| Crystal | System | Theory | Remark | Result |
|---|---|---|---|---|
| C11b MoSi2 with Mn substituted on Si sites at the (103)[010] symmetric tilt grain boundary | one solute atom per 0.99 nm² | DFT (r2SCAN) | not checked against measurements | segregation energy from a substitutional site in bulk MoSi2 (negative if bound) (most stable site) -1.44 eV |
| P substituting for Si at the coincidence interface of tetragonal MoSi2(110) with Ta-terminated WC-type TaN(0001) | substituting on the most open Si site, one solute atom per 0.71 nm², matched at 4:9 surface cells, rotated by 0.1°, TaN strained by 2.8% and 2.5% | DFT (r2SCAN) | not checked against measurements; an idealized interface, with no sites tried inside the TaN | segregation energy from a substitutional site in bulk MoSi2 (negative if bound) 0.15 eV |
| As substituting for Si at the coincidence interface of tetragonal MoSi2(110) with bilayer graphene | substituting on the most compressed Si site, one solute atom per 0.71 nm², matched at 4:13 surface cells, rotated by 13.9°, graphene strained by 2.1% and 1.8% | r2SCAN+rVV10 | not checked against measurements; an idealized interface, with no sites tried inside the graphene | segregation energy from a substitutional site in bulk MoSi2 (negative if bound) -0.11 eV |
| Mn on Si at the coincident-site interface of tetragonal MoSi2 (110) and β Si3N4 (0001) | one solute atom per 0.53 nm², matched at 3:1 surface cells, rotated by 29.9°, Si3N4 strained by 3.1% and 2.8% | DFT (r2SCAN) | not checked against measurements; an idealized interface, with no sites tried inside the Si3N4 | segregation energy from a substitutional site in bulk MoSi2 (negative if bound) (most stable site) -1.03 eV |
| P_Mo at the coincidence interface of tetragonal MoSi2(110) with 3C-SiC(111) terminated by Si | one solute atom per 0.71 nm², matched at 4:9 surface cells, rotated by 0.1°, SiC strained by -2% and -2.3% | DFT (PBEsol) | not checked against measurements; an idealized interface, with no sites tried inside the SiC | segregation energy from a substitutional site in bulk MoSi2 (negative if bound) (most stable site) -2.91 eV |
| Si-site Ta at the commensurate tetragonal MoSi2(110)/TiN(111) heterointerface, Ti-terminated on the TiN side | one solute atom per 0.71 nm², matched at 4:9 surface cells, rotated by 0.1°, TiN strained by 0.9% and 0.6% | DFT (r2SCAN) | not checked against measurements; an idealized interface, with no sites tried inside the TiN | segregation energy from a substitutional site in bulk MoSi2 (negative if bound) (most stable site) -1.12 eV |